{"formula": "Nb6CN5", "sg": "R32", "xc": "r²SCAN", "bulk resistivity at room temperature [μΩ cm]": 23.1}
{"formula": "NbV2Zn3", "sg": "C2/m", "xc": "HSE06", "cell volume per atom [A^3/atom]": 14.3}
{"formula": "HfTaNbIr", "sg": "F-43m", "xc": "optB88-vdW", "formation energy from the elements [eV per atom]": -0.47}
{"formula": "Pt5Pd", "sg": "Cmmm", "xc": "HSE06", "formation energy from the elements [eV per atom]": -0.02}
{"formula": "ZnMoN2", "sg": "P63mc", "case": "+2% biaxial strain in the (10-10) plane", "xc": "GGA-PBEsol", "softest optical mode frequency at q = 0 (negative if unstable) [1/cm]": 62.17}
{"formula": "graphite (C)", "sg": "P6_3/mmc", "case": "uniaxially strained by -1% along [1-100]", "xc": "GFN1-xTB (tight binding)", "softest optical mode frequency at q = 0 (negative if unstable) [1/cm]": 22.27}
{"formula": "Sn3C", "sg": "P6_3mc", "xc": "HSE06", "average DOS within approximately ±0.2 eV of the Fermi level [states/eV per atom]": 0.381}
{"formula": "CdSnAsSb", "sg": "R3m", "case": "+4.5% uniaxial strain along [0001], other dimensions held", "xc": "PBEsol+D3(BJ)", "average DOS within approximately ±0.2 eV of the Fermi level [states/eV per atom]": 0.102, "energy relative to the unstrained structure [meV per atom]": 13.71, "uniaxial stress (tension positive) [GPa]": 3.259}
{"formula": "Mg3GeO", "sg": "Pm-3m", "xc": "GGA-PBEsol", "remark": "without LO-TO splitting", "highest-frequency Γ mode without LO–TO splitting [1/cm]": 425}
{"formula": "SnPbS4", "sg": "P2_1/c", "xc": "GGA-PBEsol", "B0 [GPa]": 40}
{"formula": "Hg3NBr3", "sg": "Pm", "case": "in the Hg3NI3 lattice", "xc": "SOGGA", "theoretical band gap Eg [eV]": 0.42}
{"formula": "Sr2Ca4Te3Se3", "sg": "C2/m", "xc": "MACE-MPA-0 (machine-learned potential)", "B0 [GPa]": 38}